r2SCAN meta-GGA predicts that SrPt₂Cd₃ (P6/mmm) (remark: without LO-TO splitting) has a highest zone-center phonon frequency of 199 cm-1.
r2SCAN meta-GGA predicts that NaLuSb2O6 (R3) (on the lattice of NaLuBi2O6) (remark: without LO-TO splitting) has a highest zone-center phonon frequency of 657 cm-1.
r2SCAN meta-GGA predicts that BaSrBiSbO6 (R3) (remark: without LO-TO splitting) has a highest zone-center phonon frequency of 680 cm-1.
PET-OMat-S (machine-learned potential) predicts that RuCu₂Al₃ (P4/mmm) (remark: without LO-TO splitting) has a highest zone-center phonon frequency of 387 cm-1.
GFN1-xTB (tight binding) predicts that Zr₃S₅Te (P3m1) (pressure: 6 GPa) (remark: doubtful: it relaxed to a cell whose proportions differ from the given one's by over 8%; without LO-TO splitting) has a highest zone-center phonon frequency of 315 cm-1.
DFT (PBEsol) predicts that NaRhTe₂ (R3̄m) (remark: without LO-TO splitting) has a highest zone-center phonon frequency of 207 cm-1.
SevenNet-0 (machine-learned potential) gives Au2CdGeS3Se (Cm) (remark: without LO-TO splitting) a highest zone-center phonon frequency of 300 cm-1.
HSE06 hybrid DFT gives ZrNbAlC (P63mc) (remark: without LO-TO splitting) a highest zone-center phonon frequency of 625 cm-1.
DFT (PBEsol) predicts that YAl₂ (P6/mmm) (under biaxial strain of +1% in the (0001) plane) (remark: without LO-TO splitting) has a highest zone-center phonon frequency of 350 cm-1.
DFT-LDA gives Ga₃AlP₂Sb₂ (R3m) (uniaxially strained by +2.4% along [112̄0]) (remark: without LO-TO splitting) a highest zone-center phonon frequency of 431 cm-1.
HSE06 hybrid DFT gives Cu₇Si (Fm3̄m) (ε = +1% along [110], all other strain components zero) (remark: without LO-TO splitting) a highest zone-center phonon frequency of 266 cm-1.
DFT (PBEsol) predicts that GaAl₆P₄As₃ (R3m) (+2% biaxial (112̄0) strain at constant perpendicular cell length) (remark: without LO-TO splitting) has a highest zone-center phonon frequency of 439 cm-1.
r2SCAN meta-GGA gives Sn₂GePb₂ (R3̄m) (remark: without LO-TO splitting) a highest zone-center phonon frequency of 195 cm-1.
r2SCAN meta-GGA predicts that ordered In₀.₄Al₀.₆As (Imm2) (remark: without LO-TO splitting) has a highest zone-center phonon frequency of 356 cm-1.
DFT (PBEsol) gives Al₄Sn (I4/m) (remark: without LO-TO splitting) a highest zone-center phonon frequency of 264 cm-1.
r2SCAN meta-GGA predicts that Ba3Ca3Bi2SbH3 (R32) (at 2 GPa) (remark: without LO-TO splitting) has a highest zone-center phonon frequency of 892 cm-1.
MACE-MPA-0 (machine-learned potential) gives Nb5Fe (Cmmm) (remark: without LO-TO splitting) a highest zone-center phonon frequency of 236 cm-1.
r2SCAN meta-GGA gives Pt4AgTiCu4 (Pmmm) (-1.5% biaxial strain in the (100) plane) (remark: without LO-TO splitting) a highest zone-center phonon frequency of 265 cm-1.
DFT (PBEsol) gives Ti₆ZnTe₂ (P6̄2m) (remark: without LO-TO splitting) a highest zone-center phonon frequency of 311 cm-1.
DFT (PBEsol) predicts that MgLaZnIn₂ (I4̄m2) (remark: without LO-TO splitting) has a highest zone-center phonon frequency of 245 cm-1.
r2SCAN meta-GGA gives ZrRuS (F-43m) (remark: without LO-TO splitting) a highest zone-center phonon frequency of 233 cm-1.
DFT (PBEsol) gives Ta3NbCo4Ge4 (P-43m) (-0.5% uniaxial strain along [110]) (remark: without LO-TO splitting) a highest zone-center phonon frequency of 320 cm-1.
r2SCAN meta-GGA predicts that Sc₆GaN₇ (Immm) (remark: without LO-TO splitting) has a highest zone-center phonon frequency of 681 cm-1.
DFT (PBEsol) gives TiSnS₄ (I4̄) (remark: without LO-TO splitting) a highest zone-center phonon frequency of 420 cm-1.
DFT (PBEsol) predicts that Zr4AgGa (I422) (remark: without LO-TO splitting) has a highest zone-center phonon frequency of 267 cm-1.
SG4 predicts that LaCu₂Sn₃ (P6/mmm) (remark: without LO-TO splitting) has a highest zone-center phonon frequency of 203 cm-1.
DFT (PBEsol) predicts that Zn₂C (P6₃/mmc) (remark: without LO-TO splitting) has a highest zone-center phonon frequency of 453 cm-1.
DFT (PBEsol) predicts that CaAg4Zn2 (I4/mmm) (remark: without LO-TO splitting) has a highest zone-center phonon frequency of 198 cm-1.
PET-MAD-S 1.6 (machine-learned potential) gives CaZrHf₂O₇ (C2) (under biaxial strain of +1% in the (001) plane) (remark: without LO-TO splitting) a highest zone-center phonon frequency of 831 cm-1.
DFT (PBEsol) gives BaRhSi₂ (R3̄m) (remark: without LO-TO splitting) a highest zone-center phonon frequency of 318 cm-1.
HSE06 hybrid DFT predicts that Rh₃Cd₂Sb (P3̄m1) (remark: without LO-TO splitting) has a highest zone-center phonon frequency of 200 cm-1.
PET-MAD-S 1.6 (machine-learned potential) predicts that MgAg2SiSe4 (I-42m) (-1.5% uniaxial strain along [001]) (remark: without LO-TO splitting) has a highest zone-center phonon frequency of 405 cm-1.